Computed values

| Compound | Symmetry | System | Functional | Remark | Result |
|---|---|---|---|---|---|
| amorphous In-Ga-Zn oxide (In:Ga:Zn = 3:2:1) | - | Ga atom (bonded to 4 O; to 5 O without the defect; 2.17 Å from the defect) at an O vacancy (charge 0; the missing O was bonded to 2 In and 2 Ga; nearest metals In at 1.9 Å, Ga at 2.2 Å, In at 2.3 Å, Ga at 2.4 Å and In at 2.9 Å) | r2SCAN | such values missed their lab check; a learned potential made the glass | NQCC C_Q for Ga-71 -15.0 MHz; ηQ 0.25 |
| gas-phase ion-pair formation e⁻ + Al(allyl)3 → Al(allyl)2⁺ + allyl⁻ + e⁻ | - | - | PBE0-D3(BJ)//ωB97X-D3(BJ) | not checked against measurements | thermochemical onset at 0 K 8.00 eV |
| bare Ru(0001) versus methylated amorphous SiO2 (a model of SiOCH), with 2.8 Si-CH3 and 1.4 OH per nm² | - | initial uptake of tricarbonyl(trimethylenemethane)ruthenium after the inhibitor 1-hexyne (100 Pa; a full layer wherever it stays), precursor pressure of 10 Pa | transition-state theory on r²SCAN+rVV10 (no better than guessing on published processes) | this method missed its lab check on sticking probabilities; first steps on ideal surfaces, not a film's selectivity; one patch of a glass that a learned potential made; the limits are for a further step that takes 1 s or no time; the slab may have a lower form; this approach missed its lab check on selectivity; uptake on Ru(0001) may be too low; uptake on SiOCH may be too low | lower bound on the orders of magnitude by which uptake is faster on Ru(0001) than on SiOCH at 250 °C -69.1; lower bound on the orders of magnitude by which uptake is faster on Ru(0001) than on SiOCH at 350 °C -58.1; log10(uptake rate on Ru(0001) / uptake rate on SiOCH) at 250 °C, upper limit -67.7; log10(uptake rate on Ru(0001) / uptake rate on SiOCH) at 350 °C, upper limit -54.8 |
| thermal ALD of IrAl on Al/Ir-terminated IrAl(110) from Ir(acac)(CO)2, then Al(CH3)3 | - | doses: 10 Pa for 2 s then 100 Pa for 10 s, with 5 s purges, acac: acetylacetonate | a mean-field microkinetic model on r²SCAN+rVV10//rev-vdW-DF2 (worse than guessing on published processes) | this model missed its lab check; growth from the precursor alone may be false; the model has no sink for the precursor's carbon, so any that stays limits growth; no growth of IrAl, with solid C favoured; that may be false, as this functional puts deposition too far uphill; not yet steady | net Al GPC at 100 °C 0.00 atoms/nm²; net Ir GPC at 100 °C 0.00 atoms/nm²; net Al GPC at 300 °C 0.010 atoms/nm²; net Ir GPC at 300 °C 0.0064 atoms/nm² |
| glassy Ga2O3 | - | Ga atom (with a share of the trapped electrons; neighbours O at 1.85, 1.93 and 1.99 Å; nearest metal Ga at 2.47 Å; 1.46 Å from the defect) at an O vacancy holding one H (charge -1; as H on metal; the missing O was bonded to 4 Ga; nearest metals Ga at 1.2 Å, Ga at 1.5 Å, Ga at 3.2 Å, Ga at 3.4 Å and Ga at 3.4 Å) | HSE06 on r²SCAN geometries | such values missed their lab check; a learned potential made the glass; metals trap two of the electrons, and in HSE06 such forms are almost never as stable as charge +1 | NQCC C_Q for Ga-71 26.1 MHz; ηQ 0.46 |
| Cl–I pair (neutral atoms, isolated) | - | lowest electronic state found, positive when I carries the partial positive charge | scalar-relativistic r²SCAN | - | dipole moment at R = 1.2 Å -2.17 D; dipole moment at R = 1.3 Å -2.03 D; dipole moment at R = 1.4 Å -1.76 D; dipole moment at R = 1.5 Å -1.43 D; dipole moment at R = 1.6 Å -1.08 D; dipole moment at R = 1.8 Å -0.40 D |
| 4H-SiC(0001) with bilayer-height steps and H termination away from the reaction site | - | reaction SiH2Cl* + H* → SiH2* + HCl(g) (elimination from an adsorbed fragment; the group's Cl leaves with the other site's H, and its Si atom bonds to that site) at two neighbouring atoms of a step's edge (C-SiH2Cl and C-H), A = 2.62 nm² per surface cell | r²SCAN+rVV10 | not checked against measurements; the reference surface relaxed to a lower form | reaction energy ΔEr to the isolated products 3.32 eV; energy change of reaction up to the adsorbed products 3.09 eV; desorption energy of the gaseous product 0.22 eV |
| rhodium silicide (RhSi) | No. 198 | paired Rh and Si vacancies | PBEsol | the same calculation in r2SCAN missed its lab check on diffusion in compounds; a lower path may exist | migration barrier 1.30 eV; activation energy for diffusion (formation + migration), stoichiometric crystal at 300 °C 3.75 eV; migration energy referenced to the lowest-energy metastable state on the migration path 1.30 eV |
| Ge(111), with one H on each top Ge atom | - | etch step (*Ge)SiH2F + H2O(g) → *GeH + SiH2F(OH)(g) (H2O breaking the last Si-Ge back bond), 1.25 nm² cell | r²SCAN+rVV10 | - | ZPE(TS) − ZPE(adsorbed reactant) -0.03 eV; ΔE_ZPE of the transition state vs. separated reactants 0.06 eV; vibrational zero-point correction to ΔE_ads of the unreacted molecule 0.1 eV; ΔE_ZPE (separated reactants → separated products) -0.01 eV |
| intermetallic PtAl | No. 198 | free-standing (100) slab, 2.19 nm thick,, slab of 18 atomic layers ending in Al/Pt on each side, both truncated 0.92 Å above the next Al/Pt plane, 300 K, current flow along the in-plane <100> axis of lower conductance | PBEsol + non-self-consistent spin-orbit coupling on rescaled r²SCAN geometries | not checked against measurements | Sharvin conductance per unit width with EF shifted by -0.2 eV 6.62 G₀/nm; Sharvin conductance per unit width with EF shifted by -0.1 eV 5.64 G₀/nm; Sharvin conductance per unit width with EF shifted by +0.1 eV 5.01 G₀/nm; Sharvin conductance per unit width with EF shifted by +0.2 eV 5.75 G₀/nm |
| amorphous In-Ga-Zn oxide (In:Ga:Zn = 2:1:2) | - | Zn atom (bonded to 4 O; 3.27 Å from the defect) at interstitial H (charge -1; as H on metal; nearest metals Zn at 1.6 Å, Zn at 1.7 Å, Ga at 2.8 Å, Zn at 3.3 Å and Ga at 3.3 Å) | r2SCAN | not checked against measurements; a learned potential made the glass; usually not the lowest form at this charge; without the cell's charged background, about 0.2 eV higher per unit of positive charge; with the core hole its sign may differ | initial-state zinc 1s core-electron binding energy minus its mean value in the film without defects -0.31 eV; initial-state Zn 1s core-level binding energy shift relative to the same atom in the defect-free structure -0.09 eV |
| reaction Al(N(CH3)2)(CH3)2* → Al(CH3)2* + N(CH3)2* on Mo(110) | - | - | rev-vdW-DF2 | this method missed its lab check | intrinsic activation energy of the surface step, from the adsorbed reactant 0.42 eV; transition-state energy referenced to the vapor-phase reactant -2.02 eV |
| bare Rh(111) | - | ordered monolayer of the thiol C8H18S (R-SH → RS* + ½ H2, R = octyl), 5.36 molecules per nm², 1 per cell | r²SCAN+rVV10 on rev-vdW-DF2 geometries | not checked against measurements | per-molecule reaction energy ΔEr (from the uncoated surface and gaseous reactant, ΔEr < 0 favorable) -2.58 eV; bare-surface work function Φ0 5.25 eV |
| polar orthorhombic hafnium oxide | No. 29 | C_O, lowest-energy configuration for each charge state | HSE06 | the supercell may bias an open shell's anisotropy; not checked against measurements | thermodynamic transition level ε(-1/-2) relative to the valence band maximum at a hydrostatic volumetric strain of -1.5% 3.163 eV; ε(-1/-2) − E_VBM under [100] uniaxial stress at -1% strain 3.048 eV; ε(-1/-2) − E_VBM under [100] uniaxial stress at +1% strain 3.144 eV |
| reaction Ru(EtCp)2* → Ru(EtCp)* + (EtCp)* on Ru(0001) precovered with 7.5 O per nm² | - | in-plane cell area 1.59 nm² | harmonic transition-state theory on RPBE//rev-vdW-DF2 | DFT didn't follow the whole path; may be too fast, as any rise to the separated fragments isn't counted | log10(sr) at 300 °C, with sr the reactive sticking coefficient without blocking by the layer -26.9 |
| interstitial O2 in amorphous In-Ga-O (In:Ga = 3:1) | - | at a site next to a void, relaxing in charge state 0 to triplet O2 with one O not bonded to any metal and the other bonded to In at 2.49 Å, Fermi level at the CBM, relative to O2 gas | HSE06 (relaxed in HSE06) | a learned potential made the glass; not checked against measurements, and a related check on crystals missed; without dispersion; one site in one model | formation energy of the defect in the 0 charge state 1.18 eV; formation energy of the defect in the -1 charge state 0.88 eV; formation energy of the defect in the -2 charge state 0.92 eV |
| amorphous TiO2 with 4.1 OH per nm² | - | MoCl5 adsorbed on a full inhibitor layer of butylphosphonic acid (bound by BuPO3H2 + OH* → PC4H10O3* + H2O; 3.4 per nm²), 1.46 nm² cell | r²SCAN+rVV10 | one patch of a glass that a learned potential made | nearest-neighbour distance from the molecule's Cl to inhibitor H 2.58 Å; Δz of the precursor's Mo from the undisturbed layer's top heavy atom, positive above it -0.5 Å; Bader charge of the adsorbate 0.00 e |
| Cl substituting for Al at the Σ11 (113)[1-10] symmetric tilt grain boundary in L12 Al3Sc | - | solute coverage 0.9 atoms/nm² | PBEsol | not checked against measurements | lowest segregation energy relative to the same kind of site in bulk Al3Sc (negative if bound) -1.31 eV |
| a-InGaZnO4 at a low density of 5.53 g/cm³ | - | In atom (neighbours O at 2.05, 2.11 and 2.18 Å; nearest metal Zn at 3.30 Å; 2.51 Å from the defect) with the most spin in its sphere at an O vacancy holding one H (charge 0; as H on metal; the missing O was bonded to 3 In and 1 Ga; nearest metals Ga at 1.9 Å, In at 2.3 Å, In at 2.5 Å, In at 2.8 Å and In at 2.9 Å) | HSE06 on r²SCAN geometries | a learned potential made the glass; this form is never the stable one in HSE06 | l = 0 component of the spin population in the atom's PAW augmentation sphere 0.202 electrons; p-projected spin density integrated over the atomic PAW sphere 0.108 electrons; l = 2 spin population in the atom's PAW augmentation sphere -0.002 electrons |
| first transition state in the aqueous cleavage of the B-O bond of B(OH)2-OH by H2O2 (keeping its O-O bond) | - | 3 further explicit waters, etchant at 1 mol/L, associative path; at this point: B-O forms and H transfer | B3LYP-D4/C-PCM | - | B–O distance to the leaving group 1.442 Å; magnitude of the imaginary frequency ν‡ 351 cm^-1; B···O distance for the bond being formed 1.649 Å; angle between the forming bond and the leaving-group bond 107 deg |
| 180° DW on (10-10) in wurtzite-type Al0.833B0.167N | - | zigzag IDB*, single disorder realization, 216 sites | LDA on r²SCAN+rVV10 geometries | not checked against measurements | domain wall energy 265 mJ/m²; mean ΔEDW,mig (flat wall, single step) 474 mJ/m² |
| amorphous In-Ga-Zn oxide (In:Ga:Zn = 10:1:1) | - | O atom (neighbours In at 2.03 Å (which has 4 O), In at 2.15 Å (5 O), In at 2.36 Å (6 O); 1.37 Å from the defect) at an O vacancy (charge +2; the missing O was bonded to 3 In; nearest metals In at 2.1 Å, In at 2.3 Å, In at 2.5 Å, In at 2.9 Å and In at 3.4 Å) | LAK on r²SCAN geometries | such values missed their lab check; a learned potential made the glass | oxygen-17 quadrupolar coupling C_Q -2.79 MHz; ηQ 0.69 |
| amorphous 1:2:1 indium-gallium-zinc oxide | - | O atom (bonded to 1 In and 2 Ga; 3.62 Å from the defect) at an O vacancy holding one H (charge -1; as H on metal; the missing O was bonded to 1 Ga and 3 Zn; nearest metals Zn at 1.7 Å, Zn at 1.8 Å, Zn at 2.3 Å, Ga at 2.8 Å and In at 3.5 Å) | HSE06 on r²SCAN geometries | such values missed their lab check; a learned potential made the glass; metals trap two of the electrons, and in HSE06 such forms are almost never as stable as charge +1 | oxygen-17 quadrupolar coupling C_Q 5.52 MHz |
| gaseous BH(NMe3) | - | name: hydrido(trimethylamine)boron | ωB97M-V//ωB97X-D3(BJ) | not checked against measurements; a ground state's spin is unsure | vertical ionization energy 6.17 eV; first adiabatic ionization energy 5.71 eV |
| intermetallic Ru2Al3 | No. 139 | Ru_i | LAK + defect scattering theory | not checked against measurements | direction-averaged residual resistivity per atomic percent in the dilute limit 63.6 μΩ cm per at.% |
| tetragonal (P42/nmc) ZrO2 with La on 6.25% of the cation sites and compensating vacancies on 1.56% of the O sites, with the dopants filling adjacent cation planes in turn, normal to the polar phase's b axis | - | stress-free, Zr30La2O63 cell | r²SCAN+rVV10 | not checked against measurements; the tetragonal cell is distorted, and is tetragonal only on average | ε∞ (mean) 5.06 |
| Si-terminated TaSi2(10-12) with an adlayer of CN | - | in-plane cell area 1.53 nm² | rev-vdW-DF2 | the surface itself rearranges; lies above a mixture of thinner and denser layers in rev-vdW-DF2 | Φ(θ = 7.9 nm⁻²) 7.29 eV; average Bader charge per adsorbate at a coverage of 7.9 nm⁻² -1.33 e |
| amorphous indium-zinc oxide (5:1 In:Zn) | - | In atom (bonded to 5 O and 1 H; to 6 O without the defect; 2.03 Å from the defect) at interstitial H (charge -1; as H on metal; nearest metals In at 1.9 Å, In at 2.0 Å, In at 2.7 Å, In at 2.9 Å and In at 3.4 Å) | r2SCAN | not checked against measurements; a learned potential made the glass; usually not the lowest form at this charge; includes a lasting rearrangement of the glass; without the cell's charged background, about 0.2 eV higher per unit of positive charge; with the core hole its sign may differ | initial-state indium 1s core-electron binding energy minus its mean value in the film without defects 0.63 eV; initial-state In 1s core-level binding energy shift relative to the same atom in the defect-free structure 0.25 eV |
| NH2/NH-terminated β-Si3N4(0001) with 6.0 NH2 nm⁻² and 6.0 NH nm⁻² | - | C atom (in CO; bonded to O, and to N and Si of the surface) of reacted CO (turned into CH2NO (with NH2 from the slab, on Si)), adsorbed at a surface density of 0.67 × 10¹⁴ per cm² | r²SCAN ΔSCF on r²SCAN+rVV10 geometries | its lab check passed, but had no case like this; other products may be lower; less sure, as electrons probably drifted into a level that the hole pulls down | C 1s BE (vs. E_vac of the adsorbate-free surface, one-point calibration to experiment) 290.84 eV |
| single Sn atom on freestanding 1H-WS2 monolayer with one S vacancy in the top S layer | - | adsorbed from above, 80-atom sheet supercell | r²SCAN+rVV10 | - | highest occupied level relative to vacuum on the atom side -5.44 eV; LUMO level, with the atom-side vacuum level as zero -4.82 eV |
| aqueous half-reaction [VO(H2O)5]²⁺ + e⁻ ⇌ [V(OH)2(H2O)4]⁺ | - | - | r²SCAN-D4/SMD//B3LYP-D4 with no outer waters and a literature proton hydration energy | the same calculation in ωB97M-V/SMD missed its lab check; the method's mean absolute error on like measurements is 0.26 V | standard reduction potential vs. SHE 0.15 V |
| aqueous conversion of [Ru(C4H4O5)(H2O)4]⁺ (octahedral, doublet, ligand bound by 1 alcohol O and 1 carboxyl O, protonated at carboxyl O) to [Ru(C4H4O5)(H2O)3]⁺ (octahedral, doublet, ligand bound by 1 alcohol O and 2 carboxyl O, protonated at carboxyl O) | - | balanced by liquid water; ligand, in any protonation state: L-malate | ωB97M-V/SMD//B3LYP-D4 with no outer waters | not checked against measurements | standard Gibbs energy change at 25 °C -0.2 kJ mol⁻¹ |